a-InGaZnO$_{4}$ (cooling rate 3 K/ps), O atom (bonded to 1 In and 2 Ga; 2.82 Å from the defect) at an O vacancy holding one H (charge +1; as H on metal; the missing O was bonded to 3 In and 1 Zn; nearest metals In at 2.1 Å, In at 2.1 Å, In at 2.5 Å, Zn at 2.7 Å and Ga at 3.1 Å) by r²SCAN (remark: such values missed their lab check; a learned potential made the glass) => nuclear quadrupole coupling constant C_Q of ¹⁷O 5.70 MHz, asymmetry η$_{Q}$ of the quadrupole coupling tensor 0.65